6H-silicon carbide by GGA-PBE -> energy relative to the R3m structure -0.01 meV/atom
GeSe [F-43m] by r²SCAN -> energy relative to the R3m structure 315.4 meV/atom
ordered Mg0.5Zn0.5O [#156] by rigid-ion Morse (force field) -> energy relative to the R3m structure -21.87 meV/atom
boron nitride [#187] by LDA (remark: doubtful: it includes the strain energy of another functional's geometry) -> energy relative to the R3m structure 0.04 meV/atom
ordered Cd0.5Zn0.5Se [#115] by Stillinger-Weber (force field) -> energy relative to the R3m structure -5.67 meV/atom
orthorhombic barium titanate by r²SCAN (remark: doubtful: it includes the strain energy of another functional's geometry) -> energy relative to the R3m structure 0.47 meV/atom
bismuth arsenide [#186] by GGA-PBEsol -> energy relative to the R3m structure 158.9 meV/atom
cubic GeTe [Fm-3m] by AM05 (remark: doubtful: it includes the strain energy of another functional's geometry) -> energy relative to the R3m structure 10.48 meV/atom
ordered CdSe0.5Te0.5 [#115] by PBE+D3(BJ) -> energy relative to the R3m structure -3.67 meV/atom
4H-zinc sulfide by PET-OMat-S (machine-learned potential) -> energy relative to the R3m structure 0.30 meV/atom
LiSbS2 [I41/amd] by GGA-PBEsol -> energy relative to the R3m structure -158.7 meV/atom
magnesium aluminate [#74] by LDA (remark: doubtful: it includes the strain energy of another functional's geometry) -> energy relative to the R3m structure -3.29 meV/atom